Computed values

Q: What does r²SCAN on r²SCAN+rVV10 geometries give for a C atom (bonded to H and 2 C; one of 4 alike) of intact adsorbed MgCp2 on bare Si(100) p(2×2) surface with tilted dimers (θ = 0.85 nm⁻²) (remark: partly dissociated, with a bond stretched by over 18%; less sure, as electrons probably drifted into a level that the hole pulls down)?
A: The Bader charge on C in the core-hole state, including the charge of the hole is -1.24 e and the adsorbate Bader electron gain in the core-hole state (overstates charge transfer) is 0.38.